First-principles data

Q: What does G0W0@ωB97X-D3(BJ)//ωB97X-D3(BJ) give for gaseous AlMe2(SiCl3) (name: dimethyl(trichlorosilyl)aluminium) (remark: not checked against measurements)?
A: The binding energy of occupied level 8 (counted from the highest, with levels of like energy grouped) is 14.2 eV, the binding energy of occupied level 9 (counted from the highest, with levels of like energy grouped) is 14.3 eV, the binding energy of occupied level 10 (counted from the highest, with levels of like energy grouped) is 14.4 eV, the binding energy of occupied level 11 (counted from the highest, with levels of like energy grouped) is 17.4 eV, the binding energy of occupied level 12 (counted from the highest, with levels of like energy grouped) is 22.3 eV and the binding energy of occupied level 13 (counted from the highest, with levels of like energy grouped) is 25.0 eV.

Q: What does G0W0@ωB97X-D3(BJ)//ωB97X-D3(BJ) give for gaseous MgPhCl (name: chloro(phenyl)magnesium) (remark: not checked against measurements)?
A: The binding energy of occupied level 8 (counted from the highest, with levels of like energy grouped) is 14.4 eV, the binding energy of occupied level 9 (counted from the highest, with levels of like energy grouped) is 14.8 eV, the binding energy of occupied level 10 (counted from the highest, with levels of like energy grouped) is 15.4 eV, the binding energy of occupied level 11 (counted from the highest, with levels of like energy grouped) is 17.1 eV, the binding energy of occupied level 12 (counted from the highest, with levels of like energy grouped) is 19.3 eV and the binding energy of occupied level 13 (counted from the highest, with levels of like energy grouped) is 23.3 eV.

Task: estimate the G0W0@ωB97X-D3(BJ)//ωB97X-D3(BJ) result for gaseous GaH3(NCMe) (name: (acetonitrile)trihydridogallium) (remark: not checked against measurements).
Answer: binding energy of occupied level 8 (counted from the highest, with levels of like energy grouped) 26.2 eV and binding energy of occupied level 9 (counted from the highest, with levels of like energy grouped) 30.1 eV

Q: What does G0W0@ωB97X-D3(BJ)//ωB97X-D3(BJ) give for gaseous ZnEtI (name: ethyliodozinc) (remark: not checked against measurements)?
A: The binding energy of occupied level 8 (counted from the highest, with levels of like energy grouped) is 17.4 eV, the binding energy of occupied level 9 (counted from the highest, with levels of like energy grouped) is 17.6 eV, the binding energy of occupied level 10 (counted from the highest, with levels of like energy grouped) is 20.4 eV, the binding energy of occupied level 11 (counted from the highest, with levels of like energy grouped) is 20.7 eV and the binding energy of occupied level 12 (counted from the highest, with levels of like energy grouped) is 24.2 eV.

Task: estimate the G0W0@ωB97X-D3(BJ)//ωB97X-D3(BJ) result for gaseous GaF(OH)2 (name: fluorodihydroxogallium) (remark: not checked against measurements).
Answer: binding energy of occupied level 8 (counted from the highest, with levels of like energy grouped) 18.3 eV, binding energy of occupied level 9 (counted from the highest, with levels of like energy grouped) 27.6 eV, binding energy of occupied level 10 (counted from the highest, with levels of like energy grouped) 28.0 eV, binding energy of occupied level 11 (counted from the highest, with levels of like energy grouped) 31.5 eV and binding energy of occupied level 12 (counted from the highest, with levels of like energy grouped) 35.8 eV

Task: estimate the G0W0@ωB97X-D3(BJ)//ωB97X-D3(BJ) result for gaseous ZnCl(Me-amd) (name: chloro(N,N'-dimethylacetamidinato)zinc) (remark: not checked against measurements).
Answer: binding energy of occupied level 8 (counted from the highest, with levels of like energy grouped) 13.9 eV, binding energy of occupied level 9 (counted from the highest, with levels of like energy grouped) 14.4 eV, binding energy of occupied level 10 (counted from the highest, with levels of like energy grouped) 14.7 eV, binding energy of occupied level 11 (counted from the highest, with levels of like energy grouped) 15.0 eV, binding energy of occupied level 12 (counted from the highest, with levels of like energy grouped) 15.9 eV and binding energy of occupied level 13 (counted from the highest, with levels of like energy grouped) 16.0 eV

Task: estimate the G0W0@ωB97X-D3(BJ)//ωB97X-D3(BJ) result for gaseous MeNO2 (name: nitromethane) (remark: not checked against measurements).
Answer: binding energy of occupied level 8 (counted from the highest, with levels of like energy grouped) 21.0 eV, binding energy of occupied level 9 (counted from the highest, with levels of like energy grouped) 26.3 eV, binding energy of occupied level 10 (counted from the highest, with levels of like energy grouped) 32.5 eV and binding energy of occupied level 11 (counted from the highest, with levels of like energy grouped) 37.9 eV

Task: estimate the G0W0@ωB97X-D3(BJ)//ωB97X-D3(BJ) result for gaseous SnCl(OEt) (name: chloro(ethoxo)tin) (remark: not checked against measurements).
Answer: binding energy of occupied level 8 (counted from the highest, with levels of like energy grouped) 15.8 eV, binding energy of occupied level 9 (counted from the highest, with levels of like energy grouped) 16.7 eV, binding energy of occupied level 10 (counted from the highest, with levels of like energy grouped) 20.3 eV, binding energy of occupied level 11 (counted from the highest, with levels of like energy grouped) 23.9 eV, binding energy of occupied level 12 (counted from the highest, with levels of like energy grouped) 24.1 eV and binding energy of occupied level 13 (counted from the highest, with levels of like energy grouped) 30.1 eV

Task: estimate the G0W0@ωB97X-D3(BJ)//ωB97X-D3(BJ) result for gaseous Zn(OtBu)2 (name: bis(tert-butoxo)zinc) (remark: not checked against measurements).
Answer: binding energy of occupied level 8 (counted from the highest, with levels of like energy grouped) 14.0 eV, binding energy of occupied level 9 (counted from the highest, with levels of like energy grouped) 14.1 eV, binding energy of occupied level 10 (counted from the highest, with levels of like energy grouped) 15.2 eV, binding energy of occupied level 11 (counted from the highest, with levels of like energy grouped) 15.3 eV, binding energy of occupied level 12 (counted from the highest, with levels of like energy grouped) 15.4 eV and binding energy of occupied level 13 (counted from the highest, with levels of like energy grouped) 15.6 eV